rhombohedral Hf3SSe5 in R3, no. 146 (ε_biax = +1% in the (0001) plane, all other strains zero) was studied in SCAN, where its average electron effective mass equals 0.54 m0.

Within PBE, tetragonal O2TeY2 in I4/mmm, no. 139 ((001) in-plane biaxial strain of -1%) is found to have an average electron effective mass of 1.99 m0.

Within PBE, orthorhombic HfMoO8Zr2 in Pmm2, no. 25 (remark: doubtful) is found to have an average electron effective mass of 1.37 m0.

Within PBE, hexagonal C2GaTa in P6_3mc, no. 186 is found to have an average electron effective mass of 0.62 m0.

A freestanding sheet of Se2Sn (biaxially strained in plane by +6%) was studied in optB88-vdW, where its average electron effective mass equals 0.39 m0.

Within r²SCAN+D3(BJ), monoclinic Cl2NbS2 in C2/m, no. 12 (uniaxial strain ε = -2.4% along [100]) is found to have an average electron effective mass of 2.34 m0.

Within LDA, a freestanding sheet of PbSSeSn is found to have an average electron effective mass of 0.16 m0.

monoclinic S8Si3Sn in C2, no. 5 was studied in PW91, where its average electron effective mass equals 0.61 m0.

Within rVV10, a freestanding sheet of Hf2S8TiZr is found to have an average electron effective mass of 0.56 m0.

Within AM05, Pb2ZrTiO6 in R3m (-3% uniaxial strain along [0001], other dimensions held) (remark: doubtful) is found to have an average electron effective mass of 1.06 m0.

Within r²SCAN+D4, orthorhombic As2MgSi in Pna2_1, no. 33 (using the MgSiP2 cell parameters) is found to have an average electron effective mass of 0.48 m0.

Within PBE, tetragonal KO6YZr2 in P4/mmm, no. 123 (remark: doubtful) is found to have an average electron effective mass of 0.53 m0.

Within r2SCAN, trigonal AlCu2O4Sc in P-3m1, no. 164 is found to have an average electron effective mass of 0.61 m0.

tetragonal CdTe2Zn in P-4m2, no. 115 was studied in PBE, where its average electron effective mass equals 0.06 m0.

monoclinic Ge4Si7Sn in Cm, no. 8 was studied in mBJ (remark: doubtful), where its average electron effective mass equals 0.42 m0.

hexagonal C2HfSi in P6_3mc, no. 186 was studied in GLLB-SC, where its average electron effective mass equals 0.41 m0.

CaVAsO6 in Cm (+0.5% biaxial strain in the (001) plane) was studied in LDA, where its average electron effective mass equals 4.41 m0.

CsBiMo2O8 in P-3m1 was studied in r2SCAN, where its average electron effective mass equals 1.56 m0.

cristobalite-type BPO4 in I-4 was studied in r2SCAN, where its average electron effective mass equals 0.56 m0.

Within PBE, tetragonal HfO2PbS in P4/mmm, no. 123 (at a pressure of 12 GPa) is found to have an average electron effective mass of 0.16 m0.

gamma-N4Si3 ((110) in-plane biaxial strain of +0.8%) was studied in PBEsol, where its average electron effective mass equals 0.38 m0. Experimentally, N4Si3 (amorphous) has an electron mass of 0.5 m_e (film, approximate value).

Within WC, a freestanding sheet of GeS is found to have an average electron effective mass of 0.31 m0.

monoclinic Ga4Mg3N8Zn3 in C2, no. 5 was studied in PBEsol, where its average electron effective mass equals 0.13 m0.

tetragonal As2Ga5P2Sb in I-4m2, no. 119 was studied in PBE (remark: doubtful: the gap is so narrow that the bands may be inverted), where its average electron effective mass equals 0.02 m0.

Within r²SCAN+rVV10, tetragonal HfO6SnSr2 in P4/mcc, no. 124 is found to have an average electron effective mass of 0.46 m0.

cubic ZrO2 in Fm-3m (at 2.5 GPa) was studied in PBEsol, where its average electron effective mass equals 0.75 m0.

Within PBE, orthorhombic Hf2MgO5 in Cmcm, no. 63 (remark: doubtful) is found to have an average electron effective mass of 0.48 m0.

Within PBE, Li16Sb2N8O in R-3 is found to have an average electron effective mass of 0.43 m0.

Zn2InScO5 in P63/mmc (on the lattice of Zn2InGaO5) was studied in PBEsol, where its average electron effective mass equals 0.25 m0.

orthorhombic Al4GaP5 in Imm2, no. 44 (uniaxial strain ε = +1% along [010]) was studied in PBE, where its average electron effective mass equals 0.35 m0.

GeSi3 in P3m1 (at 2 GPa) was studied in GFN1-xTB (tight binding), where its average electron effective mass equals 0.30 m0.

orthorhombic AlN3Sc2 in Imm2, no. 44 (using the In2AlN3 cell parameters) was studied in LAK (remark: doubtful), where its average electron effective mass equals 1.03 m0.